formula; symmetry; case; functional; remark; relative energy vs. I4/m ordering [meV per atom]
Sr2HfSnO6; P4/mcc; -; rSCAN; doubtful: it includes the strain energy of another functional's geometry; 5.033
Sr2GaSbO6; P4/mcc; -; PBEsol; -; 30.95
Sr2ZrTiO6; P4/mcc; -; PBE; -; 12.69
Sr2TiIrO6; P4/mbm; -; PBE+U; doubtful: it includes the strain energy of another functional's geometry; 5.720
La2ScAlO6; P4/mcc; -; RPBE; doubtful: it includes the strain energy of another functional's geometry; 19.79
Sr2ZrHfO6; P4/mcc; -; PBEsol; -; 0.407
Sr2NiTeO6; P4/mcc; -; r2SCAN; "not the ground state; doubtful: it includes the strain energy of another functional's geometry"; 120.0
La2GaAlO6; P4/mbm; -; PBE; doubtful: it includes the strain energy of another functional's geometry; 1.773
Sr2NiWO6; P4/mcc; -; CHGNet 0.3.0 (machine-learned potential); not the ground state; 68.48
Sr2HfTiO6; P4/mbm; -; PBE+U; doubtful: it includes the strain energy of another functional's geometry; 2.121
Sr2TiSnO6; P4/mbm; -; rSCAN; doubtful: it includes the strain energy of another functional's geometry; -2.229
Pb2ZrTiO6; P4/mcc; -; LDA+U; doubtful: it includes the strain energy of another functional's geometry; 12.74
Ba2ZrSnO6; P4/mmm; P4/mmm configuration, 33% heteroatomic pairs; SCAN; doubtful: it includes the strain energy of another functional's geometry; 16.08
Sr2GaTaO6; P4/mcc; -; r2SCAN; doubtful: it includes the strain energy of another functional's geometry; 32.33
Sr2ZrSnO6; P4/mbm; -; PBEsol; -; 9.502
Sr2RuNbO6; P4/mcc; -; PBE; doubtful: it includes the strain energy of another functional's geometry; 15.71
Sr2MgWO6; P4/mcc; -; PW91; doubtful: it includes the strain energy of another functional's geometry; 97.34